Calculated properties

## MoSi4C5 (#156)
MACE-MPA-0 (machine-learned potential) results
remark: without LO-TO splitting
top optical phonon: 849 cm⁻¹

## MgScAgNi intermetallic (#216)
r2SCAN results
remark: without LO-TO splitting
top optical phonon: 270 cm⁻¹

## Ag3Al intermetallic (#65)
PBEsol results
remark: without LO-TO splitting
top optical phonon: 219 cm⁻¹

## TeSe2 (#12)
rVV10 results
remark: without LO-TO splitting
top optical phonon: 176 cm⁻¹

## calcium rhodium gallium silicide CaRh2GaSi (#107), at 5 GPa
PBEsol results
remark: without LO-TO splitting
top optical phonon: 395 cm⁻¹

## aluminum niobium oxide AlNbO4 (#109)
MACE-MPA-0 (machine-learned potential) results
remark: without LO-TO splitting
top optical phonon: 808 cm⁻¹

## GaNbO4 (I-4)
r2SCAN results
remark: without LO-TO splitting
top optical phonon: 1031 cm⁻¹

## Pd2AgAu (P2/m)
HISS results
remark: without LO-TO splitting
top optical phonon: 199 cm⁻¹

## D019 Ni3In, +1.5% biaxial strain in the (11-20) plane
r2SCAN results
remark: without LO-TO splitting
top optical phonon: 260 cm⁻¹

## SrHN (#107)
r²SCAN+D3(BJ) results
remark: without LO-TO splitting
top optical phonon: 3335 cm⁻¹

## ordered Sc3Si0.5Ge0.5C (#225), +1.6% biaxial strain in the (001) plane, other dimensions held
HSE06 results
remark: without LO-TO splitting
top optical phonon: 600 cm⁻¹

## silver aluminum sulfide AgAlS2 (#194)
PBEsol results
remark: without LO-TO splitting
top optical phonon: 490 cm⁻¹

## indium gallium sulfide InGaS3 (#36), +1.5% biaxial strain in the (010) plane
r²SCAN+D3(BJ) results
remark: without LO-TO splitting
top optical phonon: 382 cm⁻¹

## Ga5PBi3Sb (#44)
r2SCAN results
remark: without LO-TO splitting
top optical phonon: 298 cm⁻¹

## ScSb3Se4Te2 (#8)
MACE-MPA-0+D3(BJ) (machine-learned potential) results
remark: without LO-TO splitting
top optical phonon: 219 cm⁻¹

## Cu2InGa (P4/mmm), on the lattice of Ir2InGa
MACE-MPA-0 (machine-learned potential) results
remark: without LO-TO splitting
top optical phonon: 148 cm⁻¹

## ordered Cd0.2Hg0.8S0.2Te0.8 (#44), on the lattice of MgHg4STe4
r2SCAN results
remark: without LO-TO splitting
top optical phonon: 237 cm⁻¹

## Sr2Au intermetallic (#225)
HSE06 results
remark: without LO-TO splitting
top optical phonon: 121 cm⁻¹

## BaLaAg2Sn2 intermetallic (#164)
PBEsol results
remark: without LO-TO splitting
top optical phonon: 154 cm⁻¹

## VCuGa2 intermetallic (#123)
PET-OMAD-S (machine-learned potential) results
remark: without LO-TO splitting
top optical phonon: 282 cm⁻¹

## Ir3Cu intermetallic (#123)
PBEsol results
remark: without LO-TO splitting
top optical phonon: 240 cm⁻¹

## TaNbV3 intermetallic (#8), at 9 GPa
PBEsol results
remark: without LO-TO splitting
top optical phonon: 247 cm⁻¹

## SrPtGa2 intermetallic (#166)
PET-OMat-S (machine-learned potential) results
remark: without LO-TO splitting
top optical phonon: 175 cm⁻¹

## chalcopyrite MgSiAs2, -3% biaxial strain in the (110) plane
PBEsol results
remark: without LO-TO splitting
top optical phonon: 407 cm⁻¹

## francium copper chloride Fr2CuCl5 (#123)
r2SCAN results
remark: without LO-TO splitting
top optical phonon: 291 cm⁻¹

## MgZn2HgTe4 (Pm)
PET-OMat-S (machine-learned potential) results
remark: without LO-TO splitting
top optical phonon: 252 cm⁻¹

## Cu2CdSiSSe3 (#8), +1.6% uniaxial strain along [100], other dimensions held
r2SCAN results
remark: without LO-TO splitting
top optical phonon: 450 cm⁻¹

## magnesium selenide MgSe2 (#166), +1.2% biaxial strain in the (0001) plane
HSE06 results
remark: without LO-TO splitting
top optical phonon: 296 cm⁻¹

## rock-salt TaC, -1% biaxial strain in the (110) plane
PBEsol results
remark: without LO-TO splitting
top optical phonon: 596 cm⁻¹

## Mn (#166), +2% biaxial strain in the (0001) plane
PBEsol results
remark: without LO-TO splitting
top optical phonon: 295 cm⁻¹

## TaAlCu4 (F-43m)
HSE06 results
remark: without LO-TO splitting
top optical phonon: 358 cm⁻¹

## calcium zirconium hafnium oxide CaZrHf2O7 (#5)
MACE-MPA-0 (machine-learned potential) results
remark: without LO-TO splitting
top optical phonon: 784 cm⁻¹